Computed values

ZrO2 (space group Pnma) | MACE-MPA-0 (machine-learned potential) | E − E(C2/m): 73.27 meV per atom